{"compound": "wurtzite GaN", "system": "silver interstitial migration, path: the lowest for long-range travel within one plane, charge +1", "method": "r²SCAN", "remark": "a rival form or path lies close; not checked against measurements", "activation energy for migration under hydrostatic strain, volume change -1.5% [eV]": 0.317, "activation energy for migration under hydrostatic strain, volume change +1.5% [eV]": 0.309, "Em at -2% biaxial (001) in-plane strain [eV]": 0.472, "Em at +2% biaxial (001) in-plane strain [eV]": 0.235, "migration energy at -1% strain under uniaxial stress along [100], most favorable orientation [eV]": 0.332, "migration energy at +1% strain under uniaxial stress along [100], most favorable orientation [eV]": 0.294}
{"compound": "CuAu-type In0.5Ga0.5As", "system": "nitrogen–vacancy pair moving on the arsenic sublattice, an ordered alloy, path: the lowest for long-range travel along one line, charge +1", "method": "r²SCAN", "remark": "a rival form or path lies close; not checked against measurements", "activation energy for migration under hydrostatic strain, volume change -1.5% [eV]": 2.520, "activation energy for migration under hydrostatic strain, volume change +1.5% [eV]": 2.410, "Em at -2% biaxial (001) in-plane strain [eV]": 2.319, "Em at +2% biaxial (001) in-plane strain [eV]": 2.593, "lowest migration barrier over all orientations with uniaxial stress along tetragonal [100] giving -1% strain [eV]": 2.412, "lowest migration barrier over all orientations with uniaxial stress along tetragonal [100] giving +1% strain [eV]": 2.478}
{"compound": "cubic BAs", "system": "sodium interstitial migration, path: the lowest for long-range travel, charge +1", "method": "r²SCAN", "remark": "not checked against measurements", "activation energy for migration under hydrostatic strain, volume change -1.5% [eV]": 2.022, "activation energy for migration under hydrostatic strain, volume change +1.5% [eV]": 1.932, "Em at -2% biaxial (001) in-plane strain, most favourable orientation [eV]": 2.061, "Em at +2% biaxial (001) in-plane strain, most favourable orientation [eV]": 1.875, "migration energy at -1% strain under uniaxial stress along [110], most favorable orientation [eV]": 1.935, "migration energy at +1% strain under uniaxial stress along [110], most favorable orientation [eV]": 1.893}
{"compound": "cubic BN", "system": "silicon–vacancy pair moving on the boron sublattice, path: the lowest for long-range travel, charge -2", "method": "r²SCAN", "remark": "not checked against measurements", "activation energy for migration under hydrostatic strain, volume change -1.5% [eV]": 3.856, "activation energy for migration under hydrostatic strain, volume change +1.5% [eV]": 3.789, "Em at -2% biaxial (001) in-plane strain, most favourable orientation [eV]": 3.633, "Em at +2% biaxial (001) in-plane strain, most favourable orientation [eV]": 3.579, "migration energy at -1% strain under uniaxial stress along [110], most favorable orientation [eV]": 3.806, "migration energy at +1% strain under uniaxial stress along [110], most favorable orientation [eV]": 3.782}
{"compound": "β-Ga2O3", "system": "tin–vacancy pair moving on the gallium sublattice, path: the lowest for long-range travel along one line, charge -2", "method": "r²SCAN", "remark": "depends on the cell's size; not checked against measurements", "activation energy for migration under hydrostatic strain, volume change -1.5% [eV]": 2.874, "activation energy for migration under hydrostatic strain, volume change +1.5% [eV]": 2.795, "Em at -2% biaxial (001) in-plane strain [eV]": 2.659, "Em at +2% biaxial (001) in-plane strain [eV]": 2.951, "diffusion barrier under uniaxial [100] loading, strain -1% [eV]": 2.740, "diffusion barrier under uniaxial [100] loading, strain +1% [eV]": 2.933}
{"compound": "HfZrO4", "space_group": "Pc", "system": "S migration by the interstitial mechanism, an ordered alloy, path: the lowest for long-range travel along one line, charge +2", "method": "r²SCAN", "remark": "a rival form or path lies close; not checked against measurements", "activation energy for migration under hydrostatic strain, volume change -1.5% [eV]": 1.544, "activation energy for migration under hydrostatic strain, volume change +1.5% [eV]": 1.244, "Em at -2% biaxial (001) in-plane strain [eV]": 1.898, "Em at +2% biaxial (001) in-plane strain [eV]": 0.821, "diffusion barrier under uniaxial [100] loading, strain -1% [eV]": 1.516, "diffusion barrier under uniaxial [100] loading, strain +1% [eV]": 1.256}
{"compound": "2H-AlN", "system": "silver interstitial migration, path: the lowest for long-range travel within one plane, charge +1", "method": "r²SCAN", "remark": "not checked against measurements", "activation energy for migration under hydrostatic strain, volume change -1.5% [eV]": 1.014, "activation energy for migration under hydrostatic strain, volume change +1.5% [eV]": 0.919, "Em at -2% biaxial (001) in-plane strain [eV]": 1.106, "Em at +2% biaxial (001) in-plane strain [eV]": 0.840, "migration energy at -1% strain under uniaxial stress along [100], most favorable orientation [eV]": 0.995, "migration energy at +1% strain under uniaxial stress along [100], most favorable orientation [eV]": 0.944}
{"compound": "Ag", "space_group": "Fm-3m", "system": "gold–vacancy pair moving on the silver sublattice, path: the lowest for long-range travel", "method": "GGA-PBEsol", "remark": "a rival form or path lies close; this method missed its lab check", "activation energy for migration under hydrostatic strain, volume change -1.5% [eV]": 0.868, "activation energy for migration under hydrostatic strain, volume change +1.5% [eV]": 0.802, "Em at -2% biaxial (111) in-plane strain, most favourable orientation [eV]": 0.867, "Em at +2% biaxial (111) in-plane strain, most favourable orientation [eV]": 0.786, "migration energy at -1% strain under uniaxial stress along [100], most favorable orientation [eV]": 0.811, "migration energy at +1% strain under uniaxial stress along [100], most favorable orientation [eV]": 0.776}
{"compound": "m-HfO2", "system": "manganese interstitial migration, path: the lowest for long-range travel within one plane, charge +3", "method": "r²SCAN", "remark": "a rival form or path lies close; the supercell may bias an open shell's anisotropy; not checked against measurements", "activation energy for migration under hydrostatic strain, volume change -1.5% [eV]": 3.320, "activation energy for migration under hydrostatic strain, volume change +1.5% [eV]": 2.683, "Em at -2% biaxial (001) in-plane strain [eV]": 3.049, "Em at +2% biaxial (001) in-plane strain [eV]": 2.966, "diffusion barrier under uniaxial [100] loading, strain -1% [eV]": 3.086, "diffusion barrier under uniaxial [100] loading, strain +1% [eV]": 2.921}
{"compound": "fcc Pt", "system": "copper–vacancy pair moving on the platinum sublattice, path: the lowest for long-range travel", "method": "GGA-PBEsol", "remark": "a rival form or path lies close; this method missed its lab check", "activation energy for migration under hydrostatic strain, volume change -1.5% [eV]": 1.409, "activation energy for migration under hydrostatic strain, volume change +1.5% [eV]": 1.300, "Em at -2% biaxial (111) in-plane strain, most favourable orientation [eV]": 1.338, "Em at +2% biaxial (111) in-plane strain, most favourable orientation [eV]": 1.230, "migration energy at -1% strain under uniaxial stress along [100], most favorable orientation [eV]": 1.317, "migration energy at +1% strain under uniaxial stress along [100], most favorable orientation [eV]": 1.261}
{"compound": "diamond-cubic Ge", "space_group": "Fd-3m", "system": "Br migration by the interstitial mechanism, path: the lowest for long-range travel, charge +1", "method": "r²SCAN", "remark": "this method missed its lab check", "activation energy for migration under hydrostatic strain, volume change -1.5% [eV]": 1.545, "activation energy for migration under hydrostatic strain, volume change +1.5% [eV]": 1.481, "Em at -2% biaxial (001) in-plane strain, most favourable orientation [eV]": 1.419, "Em at +2% biaxial (001) in-plane strain, most favourable orientation [eV]": 1.381, "migration energy at -1% strain under uniaxial stress along [110], most favorable orientation [eV]": 1.540, "migration energy at +1% strain under uniaxial stress along [110], most favorable orientation [eV]": 1.527}
{"compound": "C54 TiSi2", "space_group": "Fddd", "system": "platinum–vacancy pair moving on the titanium sublattice, path: the lowest for long-range travel along one line", "method": "GGA-PBEsol", "remark": "a rival form or path lies close; not checked against measurements", "activation energy for migration under hydrostatic strain, volume change -1.5% [eV]": 4.543, "activation energy for migration under hydrostatic strain, volume change +1.5% [eV]": 4.304, "Em at -2% biaxial (001) in-plane strain [eV]": 4.618, "Em at +2% biaxial (001) in-plane strain [eV]": 4.138, "diffusion barrier under uniaxial [100] loading, strain -1% [eV]": 4.479, "diffusion barrier under uniaxial [100] loading, strain +1% [eV]": 4.354}
{"compound": "rock-salt ZrN", "space_group": "Fm-3m", "system": "B migration by the interstitial mechanism, path: the lowest for long-range travel", "method": "GGA-PBEsol", "remark": "a rival form or path lies close; not checked against measurements", "activation energy for migration under hydrostatic strain, volume change -1.5% [eV]": 2.375, "activation energy for migration under hydrostatic strain, volume change +1.5% [eV]": 2.402, "Em at -2% biaxial (001) in-plane strain, most favourable orientation [eV]": 2.096, "Em at +2% biaxial (001) in-plane strain, most favourable orientation [eV]": 2.279, "migration energy at -1% strain under uniaxial stress along [100], most favorable orientation [eV]": 2.315, "migration energy at +1% strain under uniaxial stress along [100], most favorable orientation [eV]": 2.291}
{"compound": "cubic CaF2", "system": "sodium interstitial migration, path: the lowest for long-range travel, charge +1", "method": "r²SCAN", "remark": "not checked against measurements", "activation energy for migration under hydrostatic strain, volume change -1.5% [eV]": 2.630, "activation energy for migration under hydrostatic strain, volume change +1.5% [eV]": 2.469, "Em at -2% biaxial (001) in-plane strain, most favourable orientation [eV]": 2.652, "Em at +2% biaxial (001) in-plane strain, most favourable orientation [eV]": 2.363, "migration energy at -1% strain under uniaxial stress along [110], most favorable orientation [eV]": 2.530, "migration energy at +1% strain under uniaxial stress along [110], most favorable orientation [eV]": 2.493}
{"compound": "cubic Y2O3", "space_group": "Ia-3", "system": "chlorine–vacancy pair moving on the oxygen sublattice, path: the lowest for long-range travel, charge +3", "method": "r²SCAN", "remark": "a rival form or path lies close; not checked against measurements", "activation energy for migration under hydrostatic strain, volume change -1.5% [eV]": 1.884, "activation energy for migration under hydrostatic strain, volume change +1.5% [eV]": 1.734, "Em at -2% biaxial (001) in-plane strain, most favourable orientation [eV]": 1.906, "Em at +2% biaxial (001) in-plane strain, most favourable orientation [eV]": 1.626, "migration energy at -1% strain under uniaxial stress along [110], most favorable orientation [eV]": 1.879, "migration energy at +1% strain under uniaxial stress along [110], most favorable orientation [eV]": 1.733}
{"compound": "hcp Co", "space_group": "P63/mmc", "system": "Sn migration by the vacancy mechanism, path: the lowest for long-range travel, on Co's site, paired with a vacancy of Co", "method": "RPBE", "remark": "a rival form or path lies close; this method missed its lab check", "activation energy for migration under hydrostatic strain, volume change -1.5% [eV]": 1.159, "activation energy for migration under hydrostatic strain, volume change +1.5% [eV]": 1.078, "Em at -2% biaxial (001) in-plane strain [eV]": 1.246, "Em at +2% biaxial (001) in-plane strain [eV]": 0.978, "migration energy at -1% strain under uniaxial stress along [100], most favorable orientation [eV]": 1.122, "migration energy at +1% strain under uniaxial stress along [100], most favorable orientation [eV]": 1.089}
{"compound": "C", "space_group": "Fd-3m", "system": "boron–vacancy pair moving on the carbon sublattice, path: the lowest for long-range travel, charge -2", "method": "r²SCAN", "remark": "the pair may not be bound; this method missed its lab check", "activation energy for migration under hydrostatic strain, volume change -1.5% [eV]": 3.533, "activation energy for migration under hydrostatic strain, volume change +1.5% [eV]": 3.555, "Em at -2% biaxial (001) in-plane strain, most favourable orientation [eV]": 3.660, "migration energy at -1% strain under uniaxial stress along [110], most favorable orientation [eV]": 3.531, "migration energy at +1% strain under uniaxial stress along [110], most favorable orientation [eV]": 3.524}
{"compound": "alpha-Al2O3", "system": "carbon–vacancy pair moving on the oxygen sublattice, path: the lowest for long-range travel, charge -2", "method": "r²SCAN", "remark": "a rival form or path lies close; not checked against measurements", "activation energy for migration under hydrostatic strain, volume change -1.5% [eV]": 4.891, "activation energy for migration under hydrostatic strain, volume change +1.5% [eV]": 4.721, "Em at -2% biaxial (001) in-plane strain [eV]": 4.909, "migration energy at -1% strain under uniaxial stress along [100], most favorable orientation [eV]": 4.799, "migration energy at +1% strain under uniaxial stress along [100], most favorable orientation [eV]": 4.747}
{"compound": "cubic In2O3", "system": "lanthanum–vacancy pair moving on the indium sublattice, path: the lowest for long-range travel, charge -3", "method": "r²SCAN", "remark": "a rival form or path lies close; not checked against measurements", "activation energy for migration under hydrostatic strain, volume change -1.5% [eV]": 2.527, "activation energy for migration under hydrostatic strain, volume change +1.5% [eV]": 2.424, "Em at -2% biaxial (001) in-plane strain, most favourable orientation [eV]": 2.474, "Em at +2% biaxial (001) in-plane strain, most favourable orientation [eV]": 2.283, "migration energy at -1% strain under uniaxial stress along [110], most favorable orientation [eV]": 2.496, "migration energy at +1% strain under uniaxial stress along [110], most favorable orientation [eV]": 2.441}
{"compound": "zinc-blende InP", "space_group": "F-43m", "system": "Cu migration by the interstitial mechanism, path: the lowest for long-range travel, charge +1", "method": "r²SCAN", "remark": "this method missed its lab check", "activation energy for migration under hydrostatic strain, volume change -1.5% [eV]": 0.738, "activation energy for migration under hydrostatic strain, volume change +1.5% [eV]": 0.761, "Em at +2% biaxial (001) in-plane strain, most favourable orientation [eV]": 0.744, "migration energy at -1% strain under uniaxial stress along [110], most favorable orientation [eV]": 0.736, "migration energy at +1% strain under uniaxial stress along [110], most favorable orientation [eV]": 0.744}
{"compound": "fluorite-type CoSi2", "space_group": "Fm-3m", "system": "As migration by the vacancy mechanism, path: the lowest for long-range travel, on Si's site, paired with a vacancy of Si", "method": "GGA-PBEsol", "remark": "a rival form or path lies close; not checked against measurements", "activation energy for migration under hydrostatic strain, volume change -1.5% [eV]": 1.817, "activation energy for migration under hydrostatic strain, volume change +1.5% [eV]": 1.715, "Em at -2% biaxial (001) in-plane strain, most favourable orientation [eV]": 1.693, "Em at +2% biaxial (001) in-plane strain, most favourable orientation [eV]": 1.482, "migration energy at -1% strain under uniaxial stress along [100], most favorable orientation [eV]": 1.706, "migration energy at +1% strain under uniaxial stress along [100], most favorable orientation [eV]": 1.725}
{"compound": "β-Si3N4", "system": "sulfur interstitial migration, path: the lowest for long-range travel along one line, charge -2", "method": "r²SCAN", "remark": "a rival form or path lies close; not checked against measurements", "activation energy for migration under hydrostatic strain, volume change -1.5% [eV]": 0.139, "activation energy for migration under hydrostatic strain, volume change +1.5% [eV]": 0.143, "Em at -2% biaxial (001) in-plane strain [eV]": 0.141, "Em at +2% biaxial (001) in-plane strain [eV]": 0.126, "migration energy at -1% strain under uniaxial stress along [100], most favorable orientation [eV]": 0.122, "migration energy at +1% strain under uniaxial stress along [100], most favorable orientation [eV]": 0.112}
{"compound": "fcc Cu", "system": "palladium–vacancy pair moving on the copper sublattice, path: the lowest for long-range travel", "method": "GGA-PBEsol", "remark": "a rival form or path lies close; this method missed its lab check", "activation energy for migration under hydrostatic strain, volume change -1.5% [eV]": 0.993, "activation energy for migration under hydrostatic strain, volume change +1.5% [eV]": 0.964, "Em at -2% biaxial (111) in-plane strain, most favourable orientation [eV]": 0.959, "Em at +2% biaxial (111) in-plane strain, most favourable orientation [eV]": 0.887, "migration energy at -1% strain under uniaxial stress along [100], most favorable orientation [eV]": 0.949, "migration energy at +1% strain under uniaxial stress along [100], most favorable orientation [eV]": 0.919}
{"compound": "wurtzite ZnO", "space_group": "P63mc", "system": "N migration by the interstitial mechanism, path: the lowest for long-range travel, charge +1", "method": "r²SCAN", "remark": "a rival form or path lies close; the supercell may bias an open shell's anisotropy; not checked against measurements", "activation energy for migration under hydrostatic strain, volume change -1.5% [eV]": 2.715, "activation energy for migration under hydrostatic strain, volume change +1.5% [eV]": 2.816, "Em at -2% biaxial (001) in-plane strain [eV]": 2.676, "Em at +2% biaxial (001) in-plane strain [eV]": 2.862, "migration energy at -1% strain under uniaxial stress along [100], most favorable orientation [eV]": 2.747, "migration energy at +1% strain under uniaxial stress along [100], most favorable orientation [eV]": 2.774}